{"formula": "B19 TiAu", "sg": "Pmma, #51", "xc": "LAK", "remark": "doubtful: it includes the strain energy of another functional's geometry", "enthalpy of formation [eV/atom]": -0.36}
{"formula": "tetragonal HfZr2TiO8", "sg": "I-42m, #121", "xc": "GGA-PBEsol", "enthalpy of formation [eV/atom]": -3.41}
{"formula": "In3As2Sb", "sg": "P3m1", "xc": "GGA-PBE", "remark": "doubtful: it includes the strain energy of another functional's geometry", "enthalpy of formation [eV/atom]": -0.18}
{"formula": "monoclinic SnPb3CGe3", "sg": "Cm, #8", "xc": "SCAN", "remark": "doubtful: it includes the strain energy of another functional's geometry", "enthalpy of formation [eV/atom]": 0.52}